First-principles data

We ran r2SCAN+U+rVV10 on K3CoCl5 [I4/mcm] and found that its per-atom electron population of the occupied K(3p) states is 6.0, its centre of gravity of the occupied K 3p states with respect to the top of the valence band is -11.72 eV, its per-atom electron population of the occupied Co(3d) states is 7.2, its centre of gravity of the occupied Co 3d states with respect to the top of the valence band is -2.97 eV, its per-atom electron population of the occupied Cl(3p) states is 5.7 and its centre of gravity of the occupied Cl 3p states with respect to the top of the valence band is -1.59 eV.

We ran r2SCAN on Au₂NbVS₄ [P6̄m2] and found that its per-atom electron population of the occupied S(3p) states is 4.5 and its normalized first moment of the occupied S 3p projected density of states about EF is -4.58 eV.

When Zr3NiRhAuAl3 [P-6] is calculated with r2SCAN, the modulus of rigidity is 73.8 GPa, the Young modulus is 190 GPa, the transverse contraction ratio is 0.29, the mass density is 7.65 g/cm3, the inverse volume compressibility is 150 GPa and the elastic anisotropy index Aᵁ is 0.54.

When Ca₂Mg(BO₃)₂ [R3̄m] is calculated with r2SCAN, the minimum B–O interatomic distance is 1.37 Å, the minimum Mg–O interatomic distance is 2.04 Å and the minimum Ca–O interatomic distance is 2.54 Å.

When LiTi2I6 [P-1] is calculated with r2SCAN+U+rVV10, the electron effective mass is 29.00 m₀.

We ran r2SCAN on Ta₂NiPt₉ [P4/mmm] and found that its K0 is 258 GPa.

We ran r2SCAN+rVV10 on Ta₂PdTe₅ [Cmcm] and found that its spectral reflectance R(λ) at 450 nm is 40 %, its spectral reflectance R(λ) at 550 nm is 41 %, its spectral reflectance R(λ) at 633 nm is 38 % and its spectral reflectance R(λ) at 650 nm is 38 %.

When Ba₃Ag₂Sb₄ [C2/m] is calculated with r2SCAN+rVV10, the cell volume per atom is 32.9 Å^3/atom.